- dangling bond on a germanium atom with two Ge and one O nearest neighbors, in the vicinity of the Al2O3/Ge(001) interface, 0.9 Å into the Ge from interface 1, the upper (001) face of Ge against Al2O3, total charge +1, reaction: Ge-H + H on an anion → bare Ge + H2: DFT-HSE06 (remark: one path at one site in one model; the bonds that change differ from those named; not checked against measurements) energy of the initial state relative to the neutral dangling bond alone, H2 in the gas and a hole at the valence edge of Ge -1.17 eV, energy of the transition state relative to the neutral dangling bond alone, H2 in the gas and a hole at the valence edge of Ge 0.64 eV
- Ge dangling bond back-bonded to three Ge atoms near the GeO2/Ge(001) interface, 1.5 Å into the Ge from interface 2, total charge +1, reaction: Ge-H + H in a bond of the channel → bare Ge + H2: DFT-HSE06 (remark: one path at one site in one model; an end point may not be fully relaxed; not checked against measurements) energy of the initial state relative to the neutral dangling bond alone, H2 in the gas and a hole at the valence edge of Ge 0.25 eV
- a Ge dangling bond (backed by two Ge and one O) near the interface of SiO2 on Ge(001), 0.6 Å into the Ge from interface 1, total charge +1, reaction: Ge-H + H on an anion → bare Ge + H2: DFT-HSE06 (remark: one path at one site in one model; not checked against measurements) energy of the initial state relative to the neutral dangling bond alone, H2 in the gas and a hole at the valence edge of Ge -1.08 eV